r²SCAN gives an O atom (bonded to 2 Ga and 2 Zn; to 2 Ga and 1 Zn without the defect; 2.51 Å from the defect) at an O vacancy holding one H (charge -1; as H on metal; the missing O was bonded to 1 In, 1 Ga and 1 Zn; nearest metals In at 1.5 Å, Ga at 1.7 Å, Zn at 1.9 Å, Zn at 3.4 Å and Zn at 3.4 Å) in a-InGaZnO4 at a low density of 5.24 g/cm³ (remark: not checked against measurements; a learned potential made the glass; metals trap two of the electrons, and in HSE06 such forms are almost never as stable as charge +1; without the cell's charged background, about 0.2 eV higher per unit of positive charge; with the core hole its sign may differ) an initial-state O 1s binding-energy shift (relative to its element's mean in the defect-free film) of 0.40 eV and an initial-state O 1s binding-energy shift (relative to the same atom without the defect) of -0.02 eV.
r²SCAN+rVV10//rev-vdW-DF2 predicts that the reaction Si3H8* + Cl* → SiH3SiH2SiH2* + HCl* on Si-terminated tetragonal WSi2(112) (remark: the same calculation in rev-vdW-DF2 missed its lab check) has an activation barrier from the separately adsorbed reactants of 1.47 eV.
DD-PBE0 gives F on O's site in amorphous In-Zn oxide (In:Zn = 5:1) (at an O site originally bonded to In at 2.04 Å, In at 2.11 Å, In at 2.15 Å, Fermi level at the conduction band minimum, against ½F2 and ½O2) (remark: a learned potential made the glass; not checked against measurements; one site in one model) a formation energy (charge +1) of -1.47 eV.
DD-r²SCAN gives Mn replacing Ga (Mn_{Ga}) in CuAu-type In0.5Ga0.5As (ordered alloy, lowest-energy configuration for each charge state) (remark: not checked against measurements) a lowest principal value of the elastic dipole (positive if it expands the crystal) (charge -1, Fermi level at the valence band top) of 1.3 eV, a middle principal value of the elastic dipole (positive if it expands the crystal) (charge -1, Fermi level at the valence band top) of 1.3 eV and a highest principal value of the elastic dipole (positive if it expands the crystal) (charge -1, Fermi level at the valence band top) of 2.7 eV.